{"compound": "trigonal Hf₃TiAl₂C₂", "space_group": "P3m1, No. 156", "system": "point defect Nb_Ti, 1/4 substitution", "method": "r²SCAN", "unit cell dimension a [Å]": 3.219, "unit-cell parameter c [Å]": 14.17, "⟨d⟩ from the doped site to its 3 NNs [Å]": 2.185, "atomic volume change ΔΩ/Ω_0 [%]": 0.132}
{"compound": "Li3Al2", "space_group": "R-3m", "system": "Fe substituting for Al, under +1% of biaxial strain in the (0001) plane ({111} on the underlying cubic axes), 1 in 14", "method": "GGA-PBE", "remark": "doubtful: it includes the strain energy of another functional's geometry", "substitution energy [eV]": 1.38}
{"compound": "monoclinic YInTe₂Cl₂", "space_group": "Pc, No. 7", "method": "PBE+D3(BJ)", "hole effective mass (harmonic mean over directions) [mₑ]": 0.743}
{"compound": "orthorhombic Li₂HOI", "space_group": "Pnma, No. 62", "method": "GGA-PBEsol", "E_form [eV per atom]": -1.53}